Formula  Space group  Method  Result
triclinic Hf3ZrO8  P1  r2SCAN  n for E ∥ (θ = 5° from z, φ = 101° from x) 2.167; n for E ∥ (θ = 85° from z, φ = −93° from x) 2.173; n for E ∥ (θ = 89° from z, φ = −2° from x) 2.223
orthorhombic InAsS3  Cmc2_1  r2SCAN  n (E ∥ a) 3.420; refractive index for light polarized along the b axis 2.558; n (E ∥ c) 3.028